DFT results

* ordered Sn<sub>0.25</sub>Ge<sub>0.5</sub>Si<sub>0.25</sub>C [I-4, No. 82]: LDA (remark: doubtful: it includes the strain energy of another functional's geometry) enthalpy of mixing ΔH<sub>mix</sub> from the I-4 end members SnGe<sub>6</sub>Si and SnC<sub>6</sub>Si -81.83 meV/atom